DFT results

compound	space group	functional	result
orthorhombic TlYMnSe3	Cmcm	r²SCAN+rVV10	hole mass (along b) 0.77 m_e; hole mass (along a) 0.83 m_e; hole mass (along c) 1.9 m_e
trigonal KErSnCl6	P312	r²SCAN+rVV10	hole mass (in the ab plane) 6.4 m_e; hole mass (along c) 4.5 m_e
orthorhombic SnSbF5	Pbcm	r²SCAN+rVV10	hole mass (along c) 3.1 m_e; hole mass (along b) 3.3 m_e; hole mass (along a) 5.7 m_e
RbWO(P2O7)	P21/c	r²SCAN+U	hole mass (along a) 1.8 m_e
RbNiPS4	I4/mcm	r²SCAN+rVV10	hole mass (in the ab plane) 15 m_e; hole mass (along c) 1.9 m_e
Mn3Cr2V(PO4)6	P1	r²SCAN+U	hole mass (at 11° from [10−1]) 14 m_e; hole mass (at 9° from [1−11]) 42 m_e
tetragonal Rb3CdH5	I4/mcm	DFT (r2SCAN)	hole mass (in the ab plane) 1.6 m_e; hole mass (along c) 1.2 m_e
monoclinic C8H8I2	P2_1/c	r²SCAN+rVV10	hole mass (at 17° from [10−1]) 3.2 m_e; hole mass (along b) 4.0 m_e; hole mass (at 5° from [101]) 13 m_e
rhombohedral K2Pb(SeO3)2	R-3m	DFT (r2SCAN)	hole mass (in the ab plane) 2.7 m_e; hole mass (along c) 7.4 m_e
CuInTeO6	P42nm	DFT (r2SCAN)	hole mass (in the ab plane) 1.9 m_e; hole mass (along c) 2.3 m_e
triclinic C14H12N2O8	P-1	r²SCAN+rVV10	hole mass (at 13° from c) 13 m_e; hole mass (at 22° from the normal to the bc plane) 23 m_e
tetragonal Rb2AuNpO6	I4/mmm	DFT (r2SCAN)	hole mass (in the ab plane) 0.81 m_e
triclinic ZnCoO(PO4)	P-1	r²SCAN+U	hole mass (at 3° from c) 0.73 m_e; hole mass (at 24° from [110]) 4.0 m_e; hole mass (at 12° from [1−10]) 11 m_e
triclinic Li2VWO6	P1	r²SCAN+U	hole mass (at 3° from a) 3.3 m_e; hole mass (at 15° from the normal to the ac plane) 20 m_e
monoclinic NaIn2CrCl6	P2_1/c	r²SCAN+U+rVV10	hole mass (at 2° from the normal to the ab plane) 1.3 m_e; hole mass (along b) 3.6 m_e; hole mass (at 2° from a) 4.8 m_e
orthorhombic K2HgSn	Cmcm	DFT (r2SCAN)	hole mass (along a) 0.40 m_e; hole mass (along c) 0.61 m_e; hole mass (along b) 2.2 m_e
PrSmO2Cl2	P4mm	DFT (r2SCAN)	hole mass (in the ab plane) 1.8 m_e; hole mass (along c) 7.2 m_e
NaB3H8	Pmn21	r²SCAN+rVV10	hole mass (along b) 1.8 m_e; hole mass (along a) 3.1 m_e; hole mass (along c) 3.3 m_e
monoclinic AlPSe	P2_1/m	r²SCAN+rVV10	hole mass (at 5° from the normal to the ab plane) 0.71 m_e; hole mass (along b) 1.1 m_e; hole mass (at 5° from a) 3.4 m_e
C10H9Cl4N3Pt	P21/m	r²SCAN+rVV10	hole mass (along b) 0.67 m_e; hole mass (at 5° from [101]) 2.8 m_e; hole mass (at 4° from [10−1]) 25 m_e
monoclinic BaLa2O4	C2/c	DFT (r2SCAN)	hole mass (at 22° from [101]) 1.2 m_e; hole mass (along b) 16 m_e; hole mass (at 17° from [10−1]) 42 m_e
tetragonal Cs3IrF7	P4/mbm	DFT (r2SCAN)	hole mass (along c) 26 m_e
trigonal Ba2CaSe3	P-3m1	r²SCAN+rVV10	hole mass (in the ab plane) 0.92 m_e; hole mass (along c) 0.69 m_e
monoclinic K2AgNpCl8	P2/m	r²SCAN+rVV10	hole mass (along b) 5.2 m_e; hole mass (at 19° from a) 15 m_e; hole mass (at 19° from the normal to the ab plane) 22 m_e